Simulation summary

a single Cr adatom at an A step (with a square microfacet) of Ru(0001) was studied in r2SCAN+rVV10 (remark: this method missed its lab check on barriers; the program warned about an electronic state; functionals disagree on its spin; the slab's magnetism may be an artefact), where its step-down diffusion barrier via the hopping mechanism, relative to the upper-edge site equals 0.459 eV and its E_ES (hopping), descent saddle relative to terrace saddle equals 0.473 eV.